With r2SCAN molecular dynamics, we obtain for the recoil ejection of SiH from the surface of (100)-oriented Si slab with a 2×1 reconstruction and every dimer atom singly terminated by H (kick 50° from the outward normal at a random open azimuth to the group SiH as a whole, which has 3 Si-Si bonds to the surface and whose Si lies 1.39 Å below the highest atom, 1.18 nm² cell at 0 K) (remark: not checked against measurements) a residual outward E_trans of escaped SiH2 (est., E_recoil = 10.14 eV) of 0.03 eV, a residual outward E_trans of escaped SiH (est., E_recoil = 10.7 eV) of 0.05 eV, a residual outward E_trans of escaped SiH (est., E_recoil = 11.31 eV) of 0.53 eV, a residual outward E_trans of escaped SiH2 (est., E_recoil = 14.12 eV) of 0.92 eV and a residual outward E_trans of escaped SiH2 (est., E_recoil = 15.93 eV) of 1.42 eV.